{"formula": "ZrV6MnFe", "sg": "Cm, No. 8", "xc": "r²SCAN", "mean bond length at the Mn site for 8-fold coordination [Å]": 2.542, "mean bond length at the Fe site for 8-fold coordination [Å]": 2.552}
{"formula": "Sc8MnFeCu6", "sg": "Fmmm", "xc": "r²SCAN", "mean bond length at the Mn site for 8-fold coordination [Å]": 2.848}
{"formula": "Mn3Fe5Co", "sg": "Imm2, No. 44", "xc": "PBEsol", "mean bond length at the Mn site for 8-fold coordination [Å]": 2.407}
{"formula": "ZrV6Mn2", "sg": "C2/m", "xc": "r²SCAN", "mean bond length at the Mn site for 8-fold coordination [Å]": 2.541}